formula	symmetry	system	theory	remark	result
TiSi	P4/mmm, #123	-	PBEsol	-	density of states N(E) averaged over approximately EF ± 0.2 eV 0.498 states/eV per atom; mean magnitude of the group velocity on the Fermi surface 4.996 10⁵ m/s
wurtzite SiGe	P63mc	+1.2% shear strain between [11-20] and [0001]	LDA	-	ΔE vs. the undeformed cell 0.435 meV per atom; shear stress component 0.551 GPa
LuAsO4	P4/nbm	-	AM05	doubtful: it includes the strain energy of another functional's geometry	formation energy from the elements -2.34 eV per atom
Al2Na2S3Te	C2, #5	-	MACE-MPA-0 (machine-learned potential)	-	bulk modulus B 31 GPa